{"compound": "CuGaSeS", "space_group": "P4/mmm, tetragonal", "method": "DFT-PBE", "remark": "doubtful: it includes the strain energy of another functional's geometry", "energy of mixing ΔE_mix (reference states: CuGaSe2 and CuGaS2, both in space group P4/mmm) [meV/atom]": 2.346}
{"compound": "ordered CuGaSe0.5S1.5", "space_group": "I4/mmm, tetragonal", "method": "DFT-PBEsol", "remark": "doubtful: the cell and its end members may not have kept one structure", "energy of mixing ΔE_mix (reference states: CuGaSe2 and CuGaS2, both in space group P4/mmm) [meV/atom]": 23.05}